First-principles data

* reaction N2H4* + F* → NH2NH* + HF* on the Mo(111) surface: r²SCAN+rVV10//rev-vdW-DF2 (remark: the same calculation in rev-vdW-DF2 missed its lab check; a lower minimum lies just before the saddle) activation energy Ea (reference: reactants adsorbed separately) 0.50 eV